Calculated properties

- W2S3Te (space group Pmn21), sheet, 1 layer: PBE+D3(BJ) cleavage energy 0.59 J/m²
- AlCu3In2O6 (100) (space group No. 12), 21.1 Å film: GGA-PBEsol ionization potential 5.70 eV
- K2MnV2O7 (space group P-421m), Zr substituting for V, 1 in 4: LDA (remark: doubtful: it includes the strain energy of another functional's geometry) substitution energy -0.69 eV
- IrPd2 (010) (space group No. 65), 11.6 Å film: GGA-PBE work function 5.30 eV